Calculated properties

tetragonal perovskite PbTiO3, vanadium replacing lead | DFT-HSE06 | minimum V–O interatomic distance in charge state -1 1.98 angstrom | off-center displacement of V (charge state -1) 0.92 angstrom
rhombohedral LaAlO3, vanadium replacing aluminum | DFT-HSE06 | minimum V–O interatomic distance in charge state -1 2.03 angstrom | off-center displacement of V (charge state -1) 0.00 angstrom
tetragonal HfO2 [P42/nmc], vanadium replacing hafnium | DFT-r2SCAN (remark: this charge state isn't settled) | minimum V–O interatomic distance in charge state -2 2.12 angstrom | off-center displacement of V (charge state -2) 0.31 angstrom | minimum V–O interatomic distance in charge state -3 2.06 angstrom | off-center displacement of V (charge state -3) 0.29 angstrom | minimum V–O interatomic distance in charge state -4 2.03 angstrom | off-center displacement of V (charge state -4) 0.92 angstrom